Calculations on NiAgCu$_{3}$ (space group Imm2, orthorhombic) (+3% biaxial strain in the (001) plane) with EAM (force field) yield a strain energy of 8.343 meV atom⁻¹ and a mean in-plane stress (negative in compression) of 3.352 GPa.

With r²SCAN, we obtain for Si (space group Ia-3) (-2.4% biaxial strain in the (001) plane) a strain energy of 15.07 meV atom⁻¹ and a mean in-plane stress (negative in compression) of -5.525 GPa.

With BEEF-vdW, we obtain for BeH$_{2}$ (space group I$\bar{4}$2d, tetragonal) (-3.6% uniaxial strain along [100]) a strain energy of 2.159 meV atom⁻¹ and a uniaxial normal stress (compression negative) of -1.893 GPa.

With rev-vdW-DF2, we obtain for CsKWO$_{2}$F$_{4}$ (space group Cm, monoclinic) (+3% biaxial strain in the (001) plane, other dimensions held) a strain energy of 5.261 meV atom⁻¹ and a mean in-plane stress (negative in compression) of 1.525 GPa.